orthorhombic Ag2Cu2OS (Cmm2, #35)
functional: DFT-HSE06
remark: doubtful: it includes the strain energy of another functional's geometry
excess enthalpy over a mechanical mixture of P-43m Ag4SO and P-43m Cu4SO: -13.26 meV/atom